Task: estimate the DFT (PBEsol) result for magnesium- and tungsten-codoped wurtzite AlN, with 25% and 8.33% of cation sites occupied, respectively (unstressed, one Al$_{32}$Mg$_{12}$W$_{4}$N$_{48}$ SQS, uniform polarity inversion across the flat-layer hexagonal state) (remark: not checked against measurements; an electronic state is unsure; a structure has almost no gap, so the k-mesh may be too coarse).
Answer: switching barrier 84.1 meV per formula unit and energy of the reversed state relative to the start, with the dopants left in place 22.2 meV per formula unit

Task: estimate the DFT (r2SCAN) result for wurtzite AlN with Li on 2.08% of the cation sites and Hf on 4.17% of the cation sites (stress-free, one quasi-random Al45Hf2LiN48 cell, uniform polarization reversal through the layered hexagonal structure) (remark: not checked against measurements).
Answer: switching barrier 190.5 meV per formula unit, energy of the reversed state relative to the start, with the dopants left in place -2.0 meV per formula unit and spontaneous polarization (half the charge switched along c) 131.1 μC/cm²

Q: What does DFT (r2SCAN) give for polar orthorhombic ZrO$_{2}$ (space group 29) with cation-site Lu at 6.25% and compensating O vacancies on 1.56% of the O sublattice ((001) layer under equibiaxial strain of -2%, one Zr$_{30}$Lu$_{2}$O$_{63}$ special quasi-random cell, domain-wall-free switching with interchange of spacer and polar sublayers) (remark: not checked against measurements)?
A: The switching barrier is 37.7 meV per formula unit, the energy of the reversed state relative to the start, with the dopants left in place is 18.9 meV per formula unit and the spontaneous polarization (half the charge switched along c) is 52.9 μC/cm².

Task: estimate the DFT (PBEsol) result for polar orthorhombic (Pca21) Hf0.5Zr0.5O2 with La on 3.12% of the cation sites and F on 1.56% of the anion sites (stress-free, one quasi-random Zr16Hf15LaO63F cell, uniform polarization reversal through the tetragonal structure) (remark: not checked against measurements).
Answer: switching barrier 53.6 meV per formula unit, energy of the reversed state relative to the start, with the dopants left in place 2.6 meV per formula unit and spontaneous polarization (half the charge switched along c) 51.9 μC/cm²

Task: estimate the r2SCAN+rVV10 result for wz-AlN with O impurities on 6.25% of anion lattice sites, compensated by vacancies on 2.08% of cation lattice sites ((0001) film at -1% biaxial strain, Al47N45O3 cell, lowest unconstrained path found for polarization reversal in 48 formula units) (remark: not checked against measurements).
Answer: switching barrier 88.1 meV per formula unit

Task: estimate the HSE06 on r2SCAN+rVV10 geometries result for polar orthorhombic HfO$_{2}$ (space group 29) with cation-site Sc at 6.25% and compensating O vacancies on 1.56% of the O sublattice ((001) thin film, in-plane biaxial strain -1%, one Hf$_{30}$Sc$_{2}$O$_{63}$ quasirandom supercell, homogeneous ferroelectric switching with the path passing through the tetragonal polymorph) (remark: not checked against measurements).
Answer: switching barrier 62.4 meV per formula unit

Q: What does r2SCAN+rVV10 give for polar o-HfO$_{2}$ co-doped on the cation sublattice with Al (6.25%) and Ta (6.25%) ((001) epitaxial film, -2% biaxial strain, alloy modeled by one Hf$_{28}$Al$_{2}$Ta$_{2}$O$_{64}$ SQS, polarization reversal of 32 formula units along the lowest path found without constraints) (remark: not checked against measurements; the path passes a structure below both polar states)?
A: The switching barrier is 37.0 meV per formula unit.

Q: What does r2SCAN+rVV10 give for polar o-ZrO$_{2}$ co-doped on the cation sublattice with Mg (6.25%) and Ta (12.5%) (zero stress, single Zr$_{26}$Ta$_{4}$Mg$_{2}$O$_{64}$ SQS, lowest-energy unconstrained switching path found, 32 f.u. reversed) (remark: not checked against measurements)?
A: The switching barrier is 32.8 meV per formula unit.

Task: estimate the DFT (PBEsol) result for polar o-Hf$_{0.5}$Zr$_{0.5}$O$_{2}$ co-doped on the cation sublattice with Y (6.25%) and W (3.12%) (zero stress, one Zr$_{15}$Hf$_{14}$Y$_{2}$WO$_{64}$ SQS supercell, coherent switching path through the t-phase) (remark: not checked against measurements).
Answer: switching barrier 45.7 meV per formula unit, energy of the reversed state relative to the start, with the dopants left in place -5.2 meV per formula unit and spontaneous polarization (half the charge switched along c) 53.2 μC/cm²

Task: estimate the r2SCAN+rVV10 result for polar o-HfO$_{2}$ co-doped on the cation sublattice with Mg (3.12%) and W (3.12%) (zero stress, single Hf$_{30}$MgWO$_{64}$ SQS, lowest-energy unconstrained switching path found, 32 f.u. reversed) (remark: not checked against measurements).
Answer: switching barrier 56.9 meV per formula unit

Q: What does DFT (r2SCAN) give for yttrium-substituted HfO$_{2}$ in the ferroelectric o-phase (Pca21) with a cation doping level of 12.5%, a compensating vacancy concentration of 3.12% of O sites and sequential dopant filling of adjacent (001) cation layers (mechanically free, Hf$_{28}$Y$_{4}$O$_{62}$ cell, lowest of the unconstrained pathways found for reversing the polarization of 32 formula units) (remark: not checked against measurements; a more distorted form of the stress-free polar phase is lower)?
A: The switching barrier is 21.1 meV per formula unit.

Q: What does HSE06 on r2SCAN+rVV10 geometries give for polar orthorhombic HfO$_{2}$ (space group 29) with cation-site Gd at 6.25% and compensating O vacancies on 1.56% of the O sublattice ((001)-oriented film at +1% epitaxial strain, biaxial, one Hf$_{30}$Gd$_{2}$O$_{63}$ special quasirandom structure, uniform switching through the Pbcm phase, oxygen ions passing through the cation planes) (remark: not checked against measurements)?
A: The switching barrier is 193.6 meV per formula unit.

Task: estimate the DFT (LDA) result for polar orthorhombic Hf$_{0.5}$Zr$_{0.5}$O$_{2}$ (space group 29) with cation-site Er at 6.25% and compensating O vacancies on 1.56% of the O sublattice ((111) epitaxial film, +2% biaxial strain, alloy modeled by one Hf$_{15}$Zr$_{15}$Er$_{2}$O$_{63}$ SQS, polarization reversal of 32 formula units along the lowest path found without constraints) (remark: not checked against measurements).
Answer: switching barrier 17.1 meV per formula unit

Task: estimate the HSE06 on r2SCAN+rVV10 geometries result for polar o-ZrO$_{2}$ co-doped on the cation sublattice with Sc (6.25%) and Mo (3.12%) (zero stress, single Zr$_{29}$Sc$_{2}$MoO$_{64}$ SQS, lowest-energy unconstrained switching path found, 32 f.u. reversed) (remark: not checked against measurements).
Answer: switching barrier 23.9 meV per formula unit

Q: What does HSE06 on r2SCAN+rVV10 geometries give for polar orthorhombic (Pca21) Hf0.75Zr0.25O2 with Sc on 12.5% of the cation sites and compensating vacancies on 3.12% of the O sites (stress-free, one quasi-random Hf21Zr7Sc4O62 cell, lowest unconstrained path found for polarization reversal in 32 formula units) (remark: not checked against measurements)?
A: The switching barrier is 24.0 meV per formula unit.

Q: What does DFT (PBEsol) give for calcium- and hafnium-codoped wurtzite AlN, with 16.7% and 16.7% of cation sites occupied, respectively (uniform switching path through layered-hexagonal, (0001) film, ε$_{biax}$ = +2%, one quasirandom Al$_{32}$Ca$_{8}$Hf$_{8}$N$_{48}$ cell) (remark: not checked against measurements)?
A: The switching barrier is 162.5 meV per formula unit, the energy of the reversed state relative to the start, with the dopants left in place is -16.0 meV per formula unit and the spontaneous polarization (half the charge switched along c) is 99.0 μC/cm².